{"compound": "Pd2SrGeP", "space_group": "I4mm", "method": "PBEsol", "formation energy per atom [eV/atom]": -0.83}
{"compound": "Rb2ZnCl2Br2", "space_group": "I4/mmm", "method": "HSE06", "remark": "without LO-TO splitting", "highest phonon wavenumber at q = 0 (without LO–TO splitting) [cm-1]": 184}
{"compound": "Pb2MgI6", "space_group": "C2/m", "method": "PBEsol+D3(BJ)", "remark": "doubtful: it includes the strain energy of another functional's geometry", "formation energy per atom [eV/atom]": -1.11}
{"compound": "CuAu-ordered CuInS2", "space_group": "P-4m2", "system": "+1% biaxial strain in the (001) plane", "method": "r2SCAN+D3(BJ)", "energy relative to the unstrained structure [meV atom⁻¹]": 0.865, "average in-plane normal stress (+ tensile, − compressive) [GPa]": 0.765}
{"compound": "Rh4TiHf3P4", "space_group": "P-43m", "system": "using the Hf3TiRh4As4 cell parameters", "method": "PET-OMat-S (machine-learned potential)", "remark": "without LO-TO splitting", "highest phonon wavenumber at q = 0 (without LO–TO splitting) [cm-1]": 274}
{"compound": "Al4HgAs4Se", "space_group": "R3m", "system": "using the HgGa4As4Se cell parameters", "method": "HSE06", "lowest optical phonon frequency at Γ (imaginary shown as negative) [cm-1]": 28.01}
{"compound": "SiGeS2Se2", "space_group": "P2_1", "method": "r2SCAN+D3(BJ)", "density ρ [g/cm³]": 3.481, "average nearest-neighbor distance ⟨dNN⟩ [angstrom]": 2.200, "cell length a [angstrom]": 6.252, "length of lattice vector b [angstrom]": 7.761, "length of lattice vector c [angstrom]": 6.676, "cell angle beta (conventional cell) [degrees]": 108.1}
{"compound": "SnCu2ZnTe3Se", "space_group": "Cm", "method": "HSEsol", "remark": "doubtful", "theoretical VBM–CBM gap [eV]": 0.57}
{"compound": "MnCsSe2", "space_group": "I-4m2", "method": "r²SCAN", "mean density of states in a window of roughly ±0.2 eV centred on EF [states/eV per atom]": 0.526, "average band velocity magnitude at EF [10⁵ m/s]": 2.763, "DOS spin polarization near EF [%]": 100, "largest single-site spin moment (m_max) [μB]": 4.086}
{"compound": "Mo2Co3Pt", "space_group": "P-6m2", "method": "HSE06", "remark": "doubtful", "formation energy per atom [eV/atom]": 0.13}
{"compound": "ZnAuLu2", "space_group": "Pm", "method": "PBEsol", "formation energy per atom [eV/atom]": -0.58}
{"compound": "ZrAg2P2", "space_group": "P-3m1", "method": "HSE06", "polycrystalline shear modulus in the Voigt-Reuss-Hill approximation [GPa]": 53.90, "Young's modulus (Voigt–Reuss–Hill average) [GPa]": 138.3, "c11 [GPa]": 185.7, "c12 [GPa]": 80.26, "c13 [GPa]": 73.61, "c33 [GPa]": 139.9}